DFT results

Al1 Ga1 In6 P8 (space group Pm) was studied in MACE-MPA-0 (machine-learned potential), where its bulk modulus equals 71 GPa.

A sheet of Bi3SbTe6 (space group Cm) (2 layers) was studied in PBEsol+D3, where its ionization potential equals 4.9 eV.

Mo1 S1 Te3 W1 (space group P3m1) was studied in rev-vdW-DF2, where its lattice constant a equals 3.436 Å and its lattice constant c equals 13.67 Å.

The (001) facet of stishovite (silica) (space group P42/mnm) (5.4 Å thick) was studied in LDA, where its ionization potential equals 8.2 eV. When SiO2 (amorphous) is measured, the ionisation energy is 9.4 eV.

Within PBEsol, the (11-20) facet of Al2 Ga1 P3 (space group P3m1) (5.8 Å thick) is found to have an electron affinity of 5.2 eV.

The (100) facet of Al3 Ga2 Sb5 (space group Imm2) (4.4 Å thick) was studied in HSE06, where its ionization potential equals 5.5 eV.

Within PBE, the (010) facet of C1 N4 Ti5 (space group Immm) (4.3 Å thick) is found to have a work function of 2.8 eV.

Within PBE, the (11-20) facet of Sb2 Si1 Zn1 (space group R3m) (8.6 Å thick) is found to have a mean distance to the nearest neighbour of 2.579 Å, a distance between the film's outermost nuclei of 7.606 Å and a shortest distance between two atoms of 2.499 Å.

Within PET-OMat-S (machine-learned potential), H4 Hf1 Zr1 (space group C2/m) is found to have a volume of 9 Å³ per atom.

A nanosheet of Ga8 S4 Se1 Te3 was studied in PBE (remark: doubtful), where its electron affinity equals 3.9 eV.

Within PBE, L12 TiZn3 is found to have a density of states within about 0.4 eV of the Fermi level of 0.734 states/eV per atom.

Within PET-OMat-S (machine-learned potential), niobium tetratelluride (NbTe4) (space group P4/mcc) is found to have a shear modulus (Hill average) of 12.52 GPa, a Young's modulus (Hill average) of 32.50 GPa, an elastic constant C11 of 48.78 GPa, an elastic constant C12 of 12.81 GPa, an elastic constant C13 of 19.65 GPa and an elastic constant C33 of 39.99 GPa.

W5Re2 (space group C2/m) was studied in PET-OMat-S (machine-learned potential), where its shear modulus (Hill average) equals 134.1 GPa and its Young's modulus (Hill average) equals 350.6 GPa.

Within LDA, Ge4 Si4 Ti1 Zr3 (space group C222) is found to have a density of states within about 0.4 eV of the Fermi level of 0.355 states/eV per atom.

Within LDA, a nanosheet of α-mercurous molybdate (space group C2/c) (1-layer slab) is found to have an electron affinity of 4.4 eV.

A nanosheet of Ge1 Se6 Sn2 (space group R-3) (3-layer) was studied in MS2, where its ionization potential equals 6.0 eV.

Within HSE06@PBE, a (11-20) film of KBiS2 (about 10 Å thick) is found to have an electron affinity of 3.0 eV.

Within PBE, the (10-10) surface of KAlMo2O8 (space group P-3m1) (4.9 Å film) is found to have a mean distance to the nearest neighbour of 1.804 Å, a distance between the film's outermost nuclei of 6.907 Å and a shortest distance between two atoms of 1.680 Å.

Within r²SCAN, In on the Ti site (In_Ti) (site 1 of 2) in Hf1 Se8 Ti2 Zr1 (space group Pmm2) (on 1 of 4 sublattice sites) (remark: doubtful) is found to have a net spin moment of the cell of 0.109 μB and a largest spin moment on one atom of 0.025 μB.

Within HSE06@PBE, a nanosheet of Mo2 S3 Se3 W1 (space group Cm) (2-layer) is found to have a calculated band gap of 1.7 eV.

Within HSE06, the (110) surface of CdO (space group F-43m) (14.2 Å film) is found to have an electron affinity of 5.2 eV.

Within r²SCAN, a neutral Si vacancy (next to 1 Ge, 3 Mo, 2 Nb and 4 Si) in Nb2Mo2Ge3Si5 (space group Amm2) (36-atom cell, from the pure elements) is found to have a formation energy of 3.0 eV.

The (010) facet of Si2 Ti1 Zr1 (space group Pmn21) (20.3 Å thick) was studied in PBE, where its work function equals 2.6 eV.

Al6AsP2Sb3 (space group P31m) was studied in PBE, where its formation energy equals -0.3 eV per atom.